Simulation summary

interstitial Y impurity in hydrogenated silicon carbonitride dielectric (amorphous SiCN:H, [H] = 21 at.%), mean over cells' lowest sites by r2SCAN+rVV10 on r2SCAN geometries (remark: not checked against measurements; the glass is a bond-switching model; the guest binds to a flaw of the glass in some cells; charge or spin leaves the guest in some cells) => (+3/+2) level relative to the valence band maximum 0.53 eV, (+2/+1) level relative to the valence band maximum 0.69 eV
near-interface O vacancy complexed with 2 H atoms at HfO2/GaN(0001), 0.8 Å into the amorphous HfO2 from interface 1, the Ga face, (0001), of GaN against HfO2 by r2SCAN (remark: one site in one model; includes a wider rearrangement of the stack; a lower structure may be missing; the passivant doesn't stay bonded at the defect; not checked against measurements) => binding energy (positive if bound) relative to 2 separate atoms of interstitial H 4.6 Å into the amorphous HfO2 (Fermi level at the VBM of GaN) -1.72 eV
the gas-phase addition MoOCl4 + HCOOH → Mo(HCOO)(OH)Cl4 by ωB97X-D3(BJ) => net charge on the Mo atom in reactant 1 by Hirshfeld partitioning 0.82 e, reacting H-O bond distance in reactant 2 0.97 Å, MBO(H–O) for the reacting bond in the second reactant 0.95
gaseous AlPhCl2, name: dichloro(phenyl)aluminium by binary-encounter-Bethe (BEB) theory on Hartree-Fock orbitals with an ωB97M-V threshold (remark: this method missed its lab check) => maximum total electron ionization cross section σ_max 20.6 Å²
IrCl(CO)3 adsorbed on Si-terminated IrSi(011) (axes b < a < c) precovered with 3.8 N(CH3)2 per nm², 1.57 nm² cell by rev-vdW-DF2 (remark: this method missed its lab check on clean surfaces; it may split as it lands; an adsorbed state may be short-lived; it binds differently on the clean surface) => ΔE_ads relative to the clean surface (positive = weaker adsorption) 0.67 eV
amorphous multicomponent oxide with In, Ga and Zn cations in a mole ratio of 10:1:1, O atom (bonded to 3 In; 3.97 Å from the defect) at interstitial H (charge -1; as a hydroxyl; nearest metals In at 2.6 Å, In at 2.6 Å, In at 2.7 Å, In at 2.8 Å and In at 3.1 Å) by LAK on r2SCAN geometries (remark: such values missed their lab check; a learned potential made the glass; it may ionize in a larger cell; metals trap two of the electrons, and in HSE06 such forms are almost never as stable as charge +1) => ¹⁷O NMR quadrupolar coupling parameter C_Q 4.81 MHz
2H-tungsten disulfide, substitutional titanium impurity at the tungsten site, net spin 0 μB at charge 0 and 1 μB at charge -1 by r2SCAN (remark: this method missed its lab check) => (0/-1) level relative to the valence band maximum 0.09 eV, (0/-1) level's depth below the conduction band minimum 1.00 eV
atomic N adsorbed on Ru/Si-terminated CsCl-type RuSi(110) precovered with 14.4 Si per nm², 0.97 nm² cell by rev-vdW-DF2 (remark: this method missed its lab check on clean surfaces; the surface itself rearranges) => formation energy w.r.t. NH3(g) + H2(g) -0.32 eV, ΔE_ads relative to the clean surface (positive = weaker adsorption) -1.05 eV
wurtzite beryllium oxide (P63mc, No. 186), substitutional boron impurity at the beryllium site, net spin 0 μB at charge -3 and 1 μB at charge -4, in a metastable form at charge -3 by HSE06 (remark: the same atoms are lower as another defect; an unsure charge correction) => (-3/-4) level relative to the valence band maximum 8.38 eV, (-3/-4) level's depth below the conduction band minimum 1.19 eV
polar Pca2_1 Hf0.5Zr0.5O2(001) slab between the Ti faces of two TiN(111) electrodes shorted together, 8 cation planes thick, ordered alloy, rock-salt TiN strained to fit the film, abrupt single-domain model, polarization counted from cubic fluorite, with V in place of all the outermost cations and 1/2 O added for each outermost cation at its top interface, polarized away from the top interface by RPBE on r2SCAN+rVV10 geometries (remark: the same calculation in HSE06 missed its lab check; some inner layers became distorted; sensitive to spin) => E_C − E_F at the interface that the polarisation points away from 1.98 eV, Schottky barrier for electrons Φ_Bn (P toward the contact) 0.48 eV, p-type Schottky barrier with polarisation pointing away from the interface 2.18 eV, hole barrier Φ_h at the interface with positive bound polarization charge 3.68 eV
oxygen-vacancy–chlorine complex near the interface of an amorphous ZrO2 film on amorphous Al2O3, 0.1 Å into the amorphous Al2O3 from interface 1 by HSE06 (remark: one site in one model; includes a wider rearrangement of the stack; a lower structure may be missing; not checked against measurements) => energy gain on capture of a free Cl atom (positive if bound), Fermi level at the a-ZrO2 valence band maximum -0.52 eV, binding energy with respect to atomic Cl (positive = exothermic binding) at E_F = E_V + E_g/2 of amorphous ZrO2 2.01 eV
the reaction CH3CH2OH* → CH2CH2OH* + H* on Mo(110) precovered with 2.3 acac per nm², 1.75 nm² cell, acac: acetylacetonate by harmonic transition-state theory on r2SCAN+rVV10//rev-vdW-DF2 (remark: the same calculation in rev-vdW-DF2 missed its lab check on clean surfaces' barriers; the layer has a lower arrangement that the search missed) => log10 k_f(200 °C) in s⁻¹ 3.7, log10 k_f(300 °C) in s⁻¹ 5.1, log10 k_f(400 °C) in s⁻¹ 6.1, log₁₀(k_−1/s⁻¹), reverse step, per site with θ = 1 for each reacting adsorbate, T = 300 °C 2.0
F⁻ cleavage of the Si-O bond in SiH(CH3)2-OSiH3 in aqueous solution, a cluster representing a silylated oxide or low-k film, 3 further explicit waters, etchant at 1 mol/L, associative path by ωB97M-V/SMD//B3LYP-D4 (remark: this method missed its lab check) => activation free energy at 25 °C (largest rise from the reactants or any earlier minimum) 69.9 kJ mol⁻¹, log10(k_Eyring/s⁻¹) per bond at 25 °C with 1 mol/L etchant 0.5, log k_2 (Eyring, per bond, k_2 in M⁻¹ s⁻¹, 25 °C, infinite dilution) 0.5
Si-Si bond cleavage in Si(OH)3-SiH2SiH3 (a cluster model of silicon) by OH⁻ in aqueous solution, 3 further explicit waters, etchant at 1 mol/L, associative path by DLPNO-CCSD(T)/CBS//B3LYP-D4 plus ωB97M-V/SMD solvation (remark: this method missed its lab check) => Gibbs energy change ΔG for forming the prereaction complex from the separated reactants at 25 °C -16.9 kJ mol⁻¹, relative Gibbs energy of TS1 (Si-O formation, 25 °C, separated reactants taken as zero) 36.5 kJ mol⁻¹, relative Gibbs energy of intermediate 1 (adduct, 25 °C, separated reactants = 0) 5.6 kJ mol⁻¹, relative Gibbs energy of TS2 (Si-Si cleavage, 25 °C, separated reactants = 0) 16.1 kJ mol⁻¹, ΔG(IM2) relative to isolated reactants (bond cleaved, new group on central atom, T = 25 °C) -28.9 kJ mol⁻¹, TS3 free energy referenced to the free reactants (H transfer, 25 °C) -16.1 kJ mol⁻¹
gas-phase abstraction Ir(EtCp)(CO)2 + Cl → Ir(cyclo[C(CHCH3)CHCHCHCH])(CO)2 + HCl by PW6B95-D3(BJ)//ωB97X-D3(BJ) (remark: the same calculation in ωB97M-V missed its lab check on transition metals' reaction enthalpies) => heat of reaction ΔH at 298 K -68.8 kJ mol⁻¹
gas-phase dissociation S(OtBu)2 → S(OtBu) + OtBu by PBE0-D3(BJ)//ωB97X-D3(BJ) (remark: not checked against measurements) => bond dissociation energy at 0 K 2.63 eV